Computed values

[PBEsol] Au1 Co2 S4 (I41/amd), Cu dopant on a Co site, 1-in-8 replacement: density of electronic states g(E) within roughly 0.4 eV on either side of the Fermi level = 0.493 states/eV per atom
[PBEsol] La1 Pd2 Sn2 (C2/m): softest optical mode frequency at q = 0 (negative if unstable) = 13.67 cm-1
[LDA] ordered Ga0.8Al0.2Sb (I-4m2) (remark: doubtful: the gap is so narrow that the bands may be crossed or inverted): computed E_g^dir = 0.096 eV; vs lab value: Ga0.8Al0.2Sb (alloy, F-43m): band gap = 0.94 eV (300 K, cast ingot, p-type 8.6e17 to 2.8e18 cm-3, optical)
[r2SCAN+D3(BJ)] B1 Ga1 N1 P1 (C2/m): cell length a = 13.12 Å, b = 3.235 Å, unit-cell parameter c = 5.620 Å, mass per unit volume = 3.802 g/cm³, mean distance to the closest neighbouring atom = 1.652 Å, conventional unit cell angle β = 113.2 °
[rVV10] ordered In0.75Ga0.25Se (Cm): formation energy per atom = -0.49 eV per atom
[HSE06] Ag1 Mg2 Y1 (Cmcm), neutral Mg vacancy defect, 32-atom simulation cell, with respect to the elemental phases (remark: doubtful: it includes the strain energy of another functional's geometry): ΔE_f = 1.52 eV
[r2SCAN] Ca1 Mg1 Sr14 (P4/mmm), neutral Mg on the Sr site (site 3 of 5), 32-atom simulation cell, with respect to the elemental phases: ΔE_f = 0.16 eV
[r2SCAN] Au1 C1 Ti3 (Cmcm), neutral Au vacancy defect, 30-atom host supercell: density of electronic states g(E) within roughly 0.4 eV on either side of the Fermi level = 0.724 states/eV per atom
[revTPSS] (11-20) Pb4 S1 Se4 Sn1 surface (R3m), 4.3-Å-thick slab (remark: doubtful: it includes the strain energy of another functional's geometry): surface energy per unit area = 0.22 J/m^2
[r2SCAN] K3PtH5 (P4/mbm), Fe substituting for Pt, 1 in 4: cell length a = 7.335 Å, unit-cell parameter c = 5.734 Å, doped-site bond distance d_avg, averaged over the 4 nearest neighbours = 1.621 Å, change in cell volume per atom = -0.063 %
[HSE06] F5 Mn1 Mo1 (C2/c): computed largest eigenvalue gap in the neighborhood of the Fermi level = 3.504 eV, computed highest occupied to lowest unoccupied eigenvalue gap = 3.504 eV, highest spin moment of any atom = 4.118 Bohr magnetons
[MACE-MPA-0 (machine-learned potential)] Ca2ZnNBi (P21/m) (remark: doubtful: it relaxed to a cell whose proportions differ from the given one's by over 8%): shear modulus (VRH average) = 21.05 GPa, E_VRH = 55.01 GPa, Poisson's ratio (Hill) = 0.307, speed of sound (longitudinal, polycrystalline) = 3.750 km s⁻¹, shear sound speed (polycrystalline) = 1.980 km s⁻¹, Θ_D (elastic) = 232.4 K